Calculated properties

crystal  space group  system  theory  remark  rigid ΔW_sep per C atom (doped minus pure crystal) [eV]  maximum traction under rigid separation (estimated at the r2SCAN peak-traction opening) [GPa]  relative change in maximum cleavage stress with respect to the pristine crystal, estimated at the separation where the r²SCAN traction peaks [%]
NTa  P-6m2, no. 187  decohesion at a (10-10) layer of interstitial carbon atoms, WC-type structure, 2.95 C per nm² or 1 per 4 primitive surface cells, neutral cell, cleaved between planes 1.70 Å apart, N-terminated on one side and Ta-terminated on the other  r2SCAN+rVV10 on r2SCAN geometries  not checked against measurements; r2SCAN probably overstates the clean faces' magnetism  -3.22  60.5  -6.8